DFT results

At the DFT (r2SCAN) level, Ag<sub>3</sub>CuS<sub>2</sub> in No. 1 (remark: has imaginary modes) shows a min. phonon freq. (imag. as negative) of -10 1/cm, a maximum phonon wavenumber of 419 1/cm and a highest Γ-point LO phonon wavenumber of 410 1/cm.